{"compound": "a-HfO2 with a crystalline Pt3Ti overlayer", "method": "r²SCAN with HSE06 band edges", "remark": "a learned potential made the glass; doubtful", "p-type Schottky barrier height [eV]": 3.433}
{"compound": "Cu(001) on B-ended Ta2B(001) (CuAl2 structure)", "method": "r²SCAN+rVV10", "work of separation [J m-2]": 3.91, "work of adhesion (lesser of the work of separation and twice the metal surface energy) [J m-2]": 3.91, "wetting angle [°]": 20, "interface spacing [Å]": 1.36}
{"compound": "AgInS2(101)/Ca5P3O12F(11-20) heterojunction", "method": "r²SCAN+rVV10 with HSE06 band edges", "valence-band edge of the film above that of the substrate [eV]": 2.68, "conduction-band edge of the film above that of the substrate [eV]": -3.41}
{"compound": "CuBSe2(101) covered by Sr3Ti2O7(001)", "method": "r²SCAN+rVV10", "work of separation [J m-2]": 0.63, "closest atomic contact across the interface [Å]": 1.89, "interface dipole Δ [eV]": -1.49}
{"compound": "NdTe(100)/ZnTe(110) contact", "method": "r²SCAN+rVV10 with HSE06 band edges", "remark": "this method failed a lab check: a barrier's change between two metals on one substrate; 4f levels left out", "n-type Schottky barrier height [eV]": 0.66, "p-type Schottky barrier height [eV]": 1.38}
{"compound": "a-HfO2 with a largely disordered Mg3Ba overlayer, interfacial oxygen 4.5 nm⁻²", "method": "DFT-r2SCAN", "remark": "a learned potential made the glass; this method failed its lab check", "effective metal work function [eV]": 3.265}
{"compound": "AlSb(110) covered by RuO2(100)", "method": "r²SCAN+rVV10", "closest atomic contact across the interface [Å]": 1.75, "interface dipole Δ [eV]": 1.31}
{"compound": "Pnma BaCl2(100) on P-4m2 Ga2AsP(100) [zincblende (110)]", "method": "r²SCAN+rVV10 with HSE06 band edges", "valence-band edge of the film above that of the substrate [eV]": -3.83, "conduction-band edge of the film above that of the substrate [eV]": 0.66}
{"compound": "amorphous B0.7Dy0.3O1.5 on Si", "method": "r²SCAN with hybrid band edges", "remark": "a learned potential made the glass; this method failed its lab check; 4f levels left out", "electron barrier height [eV]": 2.708, "hole barrier height [eV]": 4.253}
{"compound": "R-3c LaAlO3(10-14), distorted by relaxation, on Im-3m Mo(110)", "method": "r²SCAN+rVV10", "remark": "this method missed its lab check", "total (electronic + ionic) dielectric constant of the film's bulk phase along the interface normal": 26.4, "bulk high-frequency dielectric constant of the film material along the film normal": 4.42}
{"compound": "a-Zr0.9Hf0.1O2/SiGe", "method": "dielectric-dependent PBE0", "remark": "a learned potential made the glass; this method failed its lab check", "calculated gate dielectric bandgap [eV]": 5.576}
{"compound": "CaPtF6(01-12) covered by AgCoO2(0001)", "method": "r²SCAN+rVV10", "work of separation [J m-2]": 0.68, "closest atomic contact across the interface [Å]": 2.43, "interface dipole Δ [eV]": -1.93}
{"compound": "AgInSe2(101)/Mg2Si(110) heterojunction", "method": "r²SCAN+rVV10 with HSE06 band edges", "valence-band edge of the film above that of the substrate [eV]": -0.97, "conduction-band edge of the film above that of the substrate [eV]": -0.63}
{"compound": "Hg0.1875Cd0.6875Mg0.125Se/In0.125Al0.125Ga0.75Sb, coherently strained to (110)-oriented GaSb", "method": "HSE06 + SOC", "valence-band edge of the first layer above that of the second layer [eV]": -1.463, "calculated band gap of the first layer [eV]": 1.243, "calculated band gap of the second layer [eV]": 0.645}
{"compound": "crystalline Nb3Ti on amorphous ZrO2 with 7 O/nm² between them", "method": "r²SCAN with HSE06 band edges", "remark": "a learned potential made the glass; doubtful", "p-type Schottky barrier height [eV]": 3.996}
{"compound": "ScAlO3(001)/K3AuO(110) heterojunction", "method": "r²SCAN+rVV10 with HSE06 band edges", "valence-band edge of the film above that of the substrate [eV]": -0.83, "conduction-band edge of the film above that of the substrate [eV]": 4.30}
{"compound": "a-Nb0.9B0.1O1.75N0.44/GaN", "method": "r²SCAN with hybrid band edges", "remark": "a learned potential made the glass", "hole barrier height [eV]": 0.201}
{"compound": "In(101)/rutile-type TiO2(110)", "method": "r²SCAN+rVV10", "interface spacing [Å]": 2.10}
{"compound": "CaBi2–AlGaN2(10-10) interface", "method": "r²SCAN with HSE06 band edges", "remark": "this method failed its lab check", "n-type Schottky barrier height [eV]": 1.52, "p-type Schottky barrier height [eV]": 2.66}
{"compound": "Sc5Si3–6H-SiC(0001) interface", "method": "DFT-r2SCAN", "interfacial energy per unit area (γ_int) [J m-2]": 1.39}
{"compound": "Pd5In3–InAlAs2(001) interface", "method": "DFT-r2SCAN", "interfacial energy per unit area (γ_int) [J m-2]": 0.82}
{"compound": "Fe(110)/CaZrO3(001)", "method": "r²SCAN+rVV10", "interface spacing [Å]": 1.49}
{"compound": "Im-3m Mo(110) on Pm-3m VIr3(110)", "method": "r²SCAN+rVV10", "work of separation [J m-2]": 5.64, "closest atomic contact across the interface [Å]": 2.51, "ΔΦ (film relative to the substrate) [eV]": 0.04}
{"compound": "HfSiO4(100) covered by V2AlC(10-10)", "method": "r²SCAN+rVV10", "closest atomic contact across the interface [Å]": 1.81, "interface dipole Δ [eV]": 0.48}